Sr₂GeN₂F₂ (P-3m1)
functional: HSE06+BSE
binding energy of the lowest direct exciton: 1.468 eV